First-principles data

compound & space group & functional & result \\
\hline
Sc$_2$Sn$_3$ & Fdd2, No. 43 & r²SCAN & unscreened plasma energy of free electrons 3.16 eV; least unscreened plasma energy over polarisations 2.91 eV; lowest plasmon 14.37 eV; plasmonic quality −ε1/ε2 at 633 nm 0.11; sunlight absorbed by an opaque piece 37 %; daylight through a 10 nm film 18 % \\
ZrPdP & Pnma, No. 62 & r²SCAN & unscreened plasma energy of free electrons 2.62 eV; least unscreened plasma energy over polarisations 2.29 eV; lowest plasmon 18.71 eV; sunlight absorbed by an opaque piece 50 %; daylight through a 10 nm film 23 %; width of hyperbolic range 0.00 eV \\
La4Zn2N & C2/m & r²SCAN & unscreened plasma energy of free electrons 2.90 eV; least unscreened plasma energy over polarisations 2.45 eV; lowest plasmon 11.52 eV; plasmonic quality −ε1/ε2 at 633 nm 0.59; sunlight absorbed by an opaque piece 39 %; daylight through a 10 nm film 34 % \\
Ca$_2$RhIr$_3$Ge$_4$ & P-4m2, No. 115 & r²SCAN & unscreened plasma energy of free electrons 3.93 eV; least unscreened plasma energy over polarisations 2.09 eV; lowest plasmon 18.44 eV; plasmonic quality −ε1/ε2 at 633 nm 0.46; sunlight absorbed by an opaque piece 39 %; daylight through a 10 nm film 31 % \\